First-principles data

1. AlZrGeN (P-6m2), at 1.5 GPa: rev-vdW-DF2 volume 18.1 Å³/atom
2. BiAgAsI (Pmc21): DFT (PBE) volume 32.7 Å³/atom